When the initial uptake of Si3H8 with no inhibitor on clean Ge(100)-p(2×2) with buckled dimers vs. amorphous SiO2 with 4.1 OH/nm² (at 10 Pa precursor) is calculated with transition-state theory on optB88-vdW//r²SCAN+rVV10 (no better than guessing on published processes) (remark: r2SCAN+rVV10 missed its lab check on sticking probabilities; first steps on ideal surfaces, not a film's selectivity; one patch of a glass that a learned potential made; the slab has a lower form; this approach missed its lab check on selectivity), the log10 of the uptake rate on bare Ge over that on SiO2 (400 °C) is 5.7.